| Crystal | Symmetry | System | Method | Remark | Energy of formation [eV per atom] | experiment |
|---|---|---|---|---|---|---|
| ordered Ge0.5Si0.5O2 | Pmn21 | - | PBE+D3(BJ) | doubtful: it includes the strain energy of another functional's geometry | -2.06 | - |
| ordered Cs0.25K0.75 | P4/mmm | - | MACE-MPA-0 (machine-learned potential) | - | 0.00 | - |
| LaPtInSi2 | Pmm2 | - | DFT-r2SCAN | doubtful: it includes the strain energy of another functional's geometry | -0.70 | - |
| Zr3NbMo2N6 | Cm | - | optB88-vdW | - | -1.23 | - |
| HfVO4 | Pc | - | DFT-PBE | - | -2.91 | - |
| Al3PAs2 | Cm | - | SCAN | doubtful: it includes the strain energy of another functional's geometry | -0.65 | - |
| La2HfTiO7 | Imma | - | DFT-PBEsol | - | -3.55 | - |
| ordered AlSb0.5As0.5 | P-4m2 | - | DFT-PBEsol | - | -0.24 | - |
| Si6GeC5 | Pm | - | PET-OMat-S (machine-learned potential) | - | 0.31 | - |
| silicon(IV) oxide | I-4 | - | DFT-PBE | - | -2.81 | SiO2 (alpha, P3121): formation enthalpy -910.94 kJ/mol (298 K) |
| Na3CuO2 | R-3c | - | DFT-PBE | - | -1.08 | - |
| Ga3Al5Sb2As6 | Cm | - | PET-OMat-S+D3(BJ) (machine-learned potential) | - | -0.28 | - |
| ScAlPb4Nb2O12 | Amm2 | - | MACE-MPA-0 (machine-learned potential) | - | -2.33 | - |
| ScAlIn2O6 | R3 | - | DFT-r2SCAN | - | -2.68 | - |
| CaAgNiP2 | I-4m2 | - | DFT-PBE | doubtful: it includes the strain energy of another functional's geometry | -0.52 | - |
| RbKBaSr5 | Amm2 | - | DFT-r2SCAN | - | 0.12 | - |
| SrCaTi2O6 | Fm-3m | - | DFT (LDA) | - | -3.54 | - |
| MgSn3O4 | Amm2 | - | MACE-MPA-0+D3(BJ) (machine-learned potential) | - | -1.71 | - |
| Sn2Pb2SeS3 | P4/mmm | - | DFT (LDA) | - | -0.50 | - |
| ScTiC2 | R-3m | - | PET-OMat-S (machine-learned potential) | - | -0.55 | - |
| CaBi2 | Cmcm | - | DFT-PBEsol | - | -0.59 | - |
| WTiSi2 | P-6m2 | - | DFT-PBE | - | -0.27 | - |
| MgSn5O6 | Pm | 2D slab, thickness 1 layer | PBE+D3(BJ) | - | -1.41 | - |
| ordered Ge0.5Sn0.5O2 | P21/c | - | DFT-PBE | - | -1.57 | - |